r2SCAN ΔSCF run on amorphous In-Ga-Zn oxide (In:Ga:Zn = 3:1:1), Ga atom (neighbours O at 1.88, 1.96, 1.96 and 2.01 Å; H at 1.66 Å; nearest metal In at 2.95 Å; 1.66 Å from the defect) at an O vacancy holding one H (charge -1; as H on metal; the missing O was bonded to 3 In and 1 Ga; nearest metals Ga at 1.4 Å, In at 2.0 Å, In at 2.5 Å, In at 3.6 Å and Ga at 3.9 Å) (remark: not checked against measurements; a learned potential made the glass; metals trap two of the electrons, and in HSE06 such forms are almost never as stable as charge +1; without the cell's charged background, about 0.2 eV higher per unit of positive charge) finished: core-level Ga 2p binding-energy shift (relative to its element's mean in the defect-free film) = -0.23 eV
HSE06 ΔSCF on r2SCAN geometries run on a-InGaZnO (In:Ga:Zn = 2:2:1), metal atom (of those within 4 Å) whose 1s level changes most at interstitial H (charge +1) (remark: not checked against measurements; a learned potential made the glass; without the cell's charged background, about 0.2 eV higher per unit of positive charge; some sites include a lasting rearrangement of the glass) finished: core-level Ga 2p binding-energy shift (relative to its element's mean in the defect-free film, mean over 11 sites where that is Ga) = 0.41 eV, core-level Ga 2p binding-energy shift (relative to its element's mean in the defect-free film, lowest of 11 sites where that is Ga) = -0.11 eV, core-level Ga 2p binding-energy shift (relative to its element's mean in the defect-free film, highest of 11 sites where that is Ga) = 0.99 eV, core-level Ga 2p binding-energy shift (relative to its element's mean in the defect-free film, mean over the 8 sites where it's bonded to 4 O) = 0.40 eV, core-level Ga 2p binding-energy shift (relative to its element's mean in the defect-free film, mean over the 3 sites where it's bonded to 5 O) = 0.43 eV, core-level In 3d binding-energy shift (relative to its element's mean in the defect-free film, mean over 11 sites where that is In) = 0.26 eV